{"formula": "half-Heusler SnPtTi", "sg": "#216", "case": "temperature: 300", "xc": "r2SCAN", "lattice thermal conductivity along the c axis at room temperature (BTE, r2SCAN) [W/(m K)]": 18.92, "r2SCAN isotope effect P = (κ_pure − κ_nat)/κ_nat on the lattice thermal conductivity at room temperature [%]": 2.7}
{"formula": "MgGa", "sg": "P42/mnm", "xc": "r2SCAN", "density ρ [g cm⁻³]": 3.60, "ΔE vs. competing phases [meV/atom]": 178, "energy of cohesion [eV per atom]": 2.27, "Fermi-level density of states [per eV per atom]": 0.38}